Simulation summary

Compound & Symmetry & Method & Result \\
\hline
Sc3Zn3C & Fd-3m & r²SCAN & position of the reflectivity dip 410 nm; minimum reflectance of the dip 42 % \\
GdAgS2 & P41212 & r²SCAN & net magnetization 0.0 μ_B/atom \\
TaVGeC & P63mc & r²SCAN & V_zz(Ta) 4.08 ×10²¹ V/m²; Ta quadrupolar asymmetry parameter η_Q 0.00; Ta quadrupolar coupling constant C_Q (absolute value) 313 MHz; frequency of the uppermost Ta NQR line 67.0 MHz; V_zz(V) -0.17 ×10²¹ V/m²; V quadrupolar asymmetry parameter η_Q 0.00 \\
V2GaN & R-3m & r²SCAN & absorption cross section per particle volume (C_abs/V) for a small sphere immersed in water, 400 to 700 nm 15 μm²/μm³; absorption cross section per particle volume (C_abs/V) for a small sphere immersed in water, 700 to 1350 nm 4.1 μm²/μm³ \\
CaMnNiAs2 & I-4m2 & r²SCAN & average spin moment m_s per Mn site including the moments it induces 3.5 μ_B \\
SrNiF5 & C2/c & r²SCAN+U & energy above the convex hull 31 meV/atom; calculated density 3.77 g/cm^3 \\
GdPt2AlSi & P4/nmm & r²SCAN & calculated band gap including spin-orbit coupling 0.00 eV \\
KNaVO3 & C2/c & r²SCAN+U & net magnetization 0.2 μ_B/atom \\
RbSrVCl6 & P312 & r²SCAN+U+rVV10 & site-resolved magnetic moment (V) 1.76 μ_B \\
Heusler Co2HfSn & - & r²SCAN & 5p-projected electron count per Sn site in the occupied bands 3.1; E_F-referenced center of mass of the occupied Sn 5p partial DOS -3.99 eV \\
C8H8Ag2N6O11Zn & P-1 & r²SCAN+rVV10 shifted to the HSE06 gap & RI (long-wavelength limit) 1.77; high-frequency dielectric constant 3.12; refractive index at a wavelength of 589 nm 1.80; long-wavelength Δn 0.217; optical anisotropy Δn (589 nm) 0.235; V_d 32 \\
SrPt3In6 & P21/m & r²SCAN & electronic density of states N(E_F) with SO coupling 0.42 per eV per atom \\
Na2NiPtO4 & P2/m & r²SCAN+U & splitting between the top valence band and the next same-spin band 0.40 eV \\
RbKEu2Bi2 & P4mm & r²SCAN+rVV10 & Eu 4f-band center vs. VBM (occupied states) -0.09 eV; 6s-projected electron count per Bi site in the occupied bands 1.6; Bi 6s-band center vs. VBM (occupied states) -10.19 eV; 6p-projected electron count per Bi site in the occupied bands 4.1; Bi 6p-band center vs. VBM (occupied states) -1.60 eV \\
La3SbN & P63/mmc & r²SCAN+rVV10 & real part of the dielectric constant at a wavelength of 633 nm 0.98; imaginary permittivity ε″ at 633 nm 6.8 \\
C11H10Cl4N2Pd & P-1 & r²SCAN+rVV10 & DOS effective mass m_d* of the conduction band 6.8 m₀; N_C (300 K) 4.5e+20 per cm³; energy separation between the two lowest conduction bands 0.02 eV; hole effective mass 8.1 m₀; m_dh* 8.0 m₀; effective DOS N_v (T = 300 K) 5.7e+20 per cm³ \\
FrNa2BS3 & Pmmn & r²SCAN+rVV10 & cell volume per atom 25 Å³ per atom \\
MoRuP & P-62m & r²SCAN & average spin moment m_s per Mo site including the moments it induces 0.59 μ_B \\
BaAs2O6 & P63/mcm & HSE & calculated band gap 5.4 eV \\
BaAu4Si2 & Cmmm & r²SCAN & mean atoms-in-molecules (AIM) charge on Ba 1.32 e; mean atoms-in-molecules (AIM) charge on Au -0.54 e; mean atoms-in-molecules (AIM) charge on Si 0.41 e \\
K2MgV2O7 & P42/mnm & r²SCAN & average volume of potassium atoms by Bader partitioning 19.9 Å3; average volume of magnesium atoms by Bader partitioning 5.3 Å3; average volume of vanadium atoms by Bader partitioning 7.7 Å3; average volume of oxygen atoms by Bader partitioning 19.2 Å3 \\
Ba6BiSb2As & P21/c & r²SCAN+rVV10 & pressure coefficient of the band gap dE_g/dP 4.9 meV/GPa; calculated band gap volume deformation potential -0.11 eV; calculated dE_g^dir/d ln V -0.10 eV; bulk modulus −V(∂P/∂V) 22.9 GPa \\
Sc6GeP2Te3 & C2/m & r²SCAN & real part of the dielectric constant at a wavelength of 633 nm 6.6; imaginary permittivity ε″ at 633 nm 12 \\
Cs2Rb3AgCl6 & C2/m & r²SCAN+SOC & spin-orbit-induced spin splitting in the valence band 0.00 meV; VB spin-splitting coefficient α 0.00 eV Å; spin-splitting energy ΔE (CB) 0.00 meV; conduction-band spin-splitting constant α 0.00 eV Å \\